Simulation summary

formula, symmetry, functional, unscreened plasma energy of free electrons [eV], least unscreened plasma energy over polarisations [eV], lowest plasmon [eV], interband onset [eV], width of clear window above plasmon [eV], sunlight absorbed by an opaque piece [%]
Mg2As, I4/mmm, r²SCAN, 2.39, 1.86, 0.64, 1.10, 0.45, 58